Simulation summary

## monoclinic hafnium(IV) oxide in P21/c, F_O–F_i complex, charge -1, spin 1/2, on the O site with 3 Hf at a mean 2.08 Å, about C1 symmetry
DFT-HSE06 results
sum of F atomic spin populations: 0.01 electrons
sum of Hf atomic spin populations: 0.65 electrons
sum of O atomic spin populations: 0.34 electrons